Computed values

an O vacancy with added S near the interface of amorphous SiO2 on amorphous InGaZnO4, 0.8 Å into the amorphous InGaZnO4 from interface 1; HISS (remark: one site in one model; a metastable level in HSE06; the same calculation in HSE06 missed its lab check); transition level above valence band of amorphous InGaZnO4 (+3/+2) 2.09 eV; transition level above valence band of amorphous InGaZnO4 (+1/0) 1.82 eV